First-principles data

oxygen vacancy (V_O) in amorphous InGaZnO$_4$ quenched at 270 K/ps (S2 (168-atom structural model)) was studied in r2SCAN (remark: a learned potential made the glass; not checked against measurements), where its mean energy over all O sites, relative to the most stable form found (charge +2, each only locally relaxed) equals 1.71 eV and its standard deviation of the energy over all O sites (charge +2, each only locally relaxed) equals 0.78 eV.
Within ωB97M-V//r2SCAN+rVV10, the reaction O-SiH2(NHtBu)* + H2O + H2O → O-SiH2(OH)* + tBuNH2 + H2O (co-reactant's ligand exchange; following O-H* + SiH2(NHtBu)2 → O-SiH2(NHtBu)* + tBuNH2; the grafted Si is bonded to one O of the surface) on α-cristobalite SiO$_2$(101) surface with a single-silanol density of 4.9 nm⁻² (1.63 nm² supercell) (remark: r2SCAN+rVV10 missed its lab check on barriers; a higher saddle may lie on the way; a lower path may exist) is found to have an activation barrier (from the adsorbed state) of 0.89 eV, a transition-state energy (relative to the separated reactants) of -0.24 eV, a reverse barrier (from the adsorbed products) of 1.02 eV and an overall barrier (largest rise from any state to a later one, desorption included) of 1.16 eV.